Simulation summary

| Formula | Space group | Case | Method | Result |
|---|---|---|---|---|
| In5N2Sb3 | Imm2 | - | r2SCAN | average DOS within approximately ±0.2 eV of the Fermi level 0.230 states/eV per atom |
| BaGdS2 | R-3m | under biaxial strain of -2.4% in the (0001) plane | PBEsol | average DOS within approximately ±0.2 eV of the Fermi level 0.659 states/eV per atom; average Fermi velocity 3.405 10⁵ m/s; spin polarization near the Fermi level -51.61 %; maximum spin magnetic moment on a single atom 6.725 μ_B; energy relative to the unstrained structure 9.215 meV per atom; mean biaxial stress (tension positive) -2.466 GPa |